First-principles data

compound & symmetry & theory & result \\
\hline
NaRuO3 & R-3 & r2SCAN & formation energy from the elements -1.41 eV atom⁻¹ \\
monoclinic Ca1 Mo2 O10 P2 & C2/c, #15 & r2SCAN+U & electron density-of-states effective mass 5.3 m_e; N_c at room temperature 3e+20 cm^-3; E(next same-spin CB) − E(lowest CB) 0.08 eV; effective mass (holes) 0.71 m_e; valence band DOS mass 3.9 m_e; effective density of states for holes at room temperature 1.9e+20 cm^-3 \\
tetragonal Ca-Al-Sn compound Ca4AlSn3 & I4/mcm, #140 & r2SCAN & worst-axis ρ_0λ 137 ×10⁻¹⁶ Ω m² \\
rhombohedral EuNi6S8 (europium nickel sulfide) & R-3, #148 & r2SCAN & D(E_F) 0.40 per eV per atom \\